{"compound": "elementary step HCOOH* + Cl* → HCOO* + HCl* on Ru(0001)", "method": "r²SCAN+rVV10//rev-vdW-DF2", "remark": "the same calculation in rev-vdW-DF2 missed its lab check; the top lies below the separated reactants or products", "activation energy relative to the separately adsorbed reactants [eV]": 0.93}
{"compound": "reaction MoHCp(CO)3* + O* → MoH(CO)3* + cyclo[CH(O)CHCHCHCH]* on Mo(110)", "method": "r²SCAN+rVV10//rev-vdW-DF2", "remark": "the same calculation in rev-vdW-DF2 missed its lab check; only an estimate, as no saddle converged", "activation energy relative to the separately adsorbed reactants [eV]": 3.18}